RPBE ΔSCF on r2SCAN+rVV10 geometries run on W(110), with half a layer of O in threefold hollows (2×1), O atom (bonded to 3 W of the surface) of reacted HCOOH (split into CH2O (on W) and O (on W)), coverage 0.88 per nm² (remark: its lab check passed, but had no case like this; other products may be lower) finished: O 1s core-level binding energy relative to E_F (calibrated against one experimental peak) = 530.40 eV
ωB97M-V/C-PCM//B3LYP-D4 run on the aqueous cleavage of the Si-Ge bond of SiH2(OH)-GeH3 (a cluster model of SiGe) by F⁻, 3 further explicit waters, etchant at 1 mol/L, associative path (remark: this method missed its lab check; the change with temperature is unreliable; rough, as its top isn't a saddle; ωB97M-V's barriers for Ge and SiGe are far above those from measured etch rates) finished: log10 of the pseudo-first-order Eyring rate constant per bond in s⁻¹ at 80 °C and 1 mol/L etchant = 6.9
r²SCAN run on amorphous In-Ga mixed oxide with a molar In-to-Ga ratio of 1:5, O atom (bonded to 1 In and 2 Ga; 2.84 Å from the defect) at an O vacancy holding two H (charge 0; as two H on metals; the missing O was bonded to 3 Ga; nearest metals Ga at 1.9 Å, Ga at 2.0 Å, Ga at 2.1 Å, Ga at 3.7 Å and Ga at 3.9 Å) (remark: not checked against measurements; a learned potential made the glass; with the core hole its sign may differ) finished: O 1s BE shift (initial state only) vs. mean O BE of the defect-free film = -0.30 eV, O 1s binding energy shift in the initial-state approximation, relative to the same atom without the defect = 0.16 eV
r2SCAN with half a core hole run on amorphous phase of In-Ga-Zn-O with 4:2:3 cation stoichiometry, mean spectrum of 8 random O atoms, melt-quench model no. 5, without defects, 1 eV smearing, energy calibration from the experimental ZnO peak position (remark: not checked against measurements; a learned potential made the glass) finished: O K-edge σ_abs at peak 1 of 2 = 0.95 Mb, X-ray absorption cross-section σ at the 2nd of 2 O K-edge peaks = 0.93 Mb
RPBE-D3(0) on r2SCAN+rVV10 geometries run on one Cl atom on free-standing graphene with a divacancy whose 4 rim atoms are replaced by N (remark: r2SCAN+rVV10 missed the one such barrier measured; partly strain, at r2SCAN+rVV10's lattice constant) finished: energy of the penetration transition state with respect to the isolated atom = 2.34 eV, energy of the penetration transition state referenced to ½ Cl2 = 3.64 eV, TS energy for passing through the layer relative to the pristine-layer adatom = 3.33 eV
r²SCAN run on interstitial O near the interface of Al2O3 on cation-terminated In0.5Ga0.5As(001), 0.7 Å into the In0.5Ga0.5As from interface 2, the lower cation-terminated (001) face of In0.5Ga0.5As against Al2O3, bonded to 1 As + 1 In at charge +2, bonded to 1 Al + 1 Ga + 1 In at charge -2 (remark: one site in one model; includes a wider rearrangement of the stack; the defect moves or rebonds away from this site; not converged with the cell's size; its depth differs with its charge; the same calculation in HSE06 missed its lab check) finished: effective correlation energy U_eff at charge state 0 = 1.12 eV
HSE06-D3(BJ)//r2SCAN+rVV10 run on α-cristobalite SiO2(101) with a single-silanol density of 4.9 nm⁻², reaction O-GaMe2* + MeNH2 → O-GaMe(NHMe)* + CH4 (co-reactant's ligand exchange; following O-H* + GaMe3 → O-GaMe2* + CH4; the grafted Ga is bonded to one O and one OH of the surface), 1.63 nm² supercell finished: vacuum-referenced LUMO level of the slab after the step and desorption of any gaseous product = -1.13 eV
r²SCAN run on P42/nmc-phase Hf0.5Zr0.5O2 whose cation sites are 6.25% Mg and whose O sites are 3.12% vacant, the vacancies compensating the dopant, -2% biaxial strain relative to the polar phase's (111) plane, lowest-energy orientation for this phase, one Hf15Zr15Mg2O62 SQS cell (remark: not checked against measurements; the tetragonal cell is distorted, and is tetragonal only on average) finished: min(a_pc, b_pc, c_pc) = 5.079 angstrom, b_pc (a_pc ≤ b_pc ≤ c_pc) = 5.102 angstrom, longest pseudocubic lattice parameter = 5.183 angstrom